{"compound": "orthorhombic Mg2PN3", "space_group": "Cmc2_1", "method": "r²SCAN", "remark": "without LO-TO splitting", "top optical phonon [cm⁻¹]": 1002}